Relaxed structures from a DFT study of a free-standing (100) film of 6 cation layers cut from non-polar orthorhombic (Pbcn) ZrO2; indexed on a 5.0 × 5.6 × 5.2 Å cell, at +1.5% biaxial strain, bare

They can include metastable forms, forms that only their symmetry keeps from distorting, and reference structures, such as a clean host or a free molecule. Many lattices were held, and may come from another functional. Learned potentials proposed many of the starting structures, and made any amorphous part.

A film (24 O and 12 Zr atoms), relaxed in r2SCAN+rVV10:
36
Lattice="5.2608 0 0 0 5.6993 0 0 0 28.2" pbc="T T F"
O 2.858 0.694 7.022
O 2.4 3.543 7.022
Zr 3.506 2.326 8.052
Zr 1.752 5.176 8.052
O 0.057 0.592 8.814
O 5.201 3.442 8.814
O 2.583 1.092 9.492
O 2.675 3.942 9.492
Zr 1.009 2.293 10.257
Zr 4.249 5.142 10.257
O 4.916 1.233 11.311
O 0.343 4.083 11.31
O 2.266 2.455 11.933
O 2.992 5.305 11.933
Zr 3.667 1.419 12.983
Zr 1.592 4.268 12.983
O 5.212 2.633 13.845
O 0.046 5.483 13.845
O 2.582 0.217 14.356
O 2.677 3.066 14.356
Zr 1.037 1.431 15.217
Zr 4.222 4.28 15.218
O 4.897 0.394 16.267
O 0.363 3.244 16.267
O 2.286 1.616 16.89
O 2.973 4.466 16.89
Zr 3.641 0.557 17.943
Zr 1.619 3.407 17.943
O 5.214 1.758 18.709
O 0.046 4.607 18.708
O 2.688 2.258 19.386
O 2.572 5.107 19.386
Zr 0.877 0.524 20.148
Zr 4.383 3.374 20.148
O 0.229 2.157 21.178
O 5.031 5.007 21.178
